compound & space group & functional & colour parameter L* & a* value & b* & chroma (C*$_{ab}$) \\
\hline
Sc$_{10}$Si$_3$Sb$_3$ & P$\bar{6}$2m & r2SCAN meta-GGA & 73 & 1 & 5 & 5 \\
MgRh3Ir2 & C2/m & r2SCAN meta-GGA & 88 & 0.00 & 1 & 1 \\